Calculated properties

HISS run on BaPt2Zn2 in I4/mmm, No. 139, +3.38% shear strain between [100] and [001] finished: density of states N(E) averaged over approximately E_F ± 0.2 eV = 0.256 states/eV per atom, E(ε) − E(0) = 2.958 meV atom⁻¹, shear stress = 1.299 GPa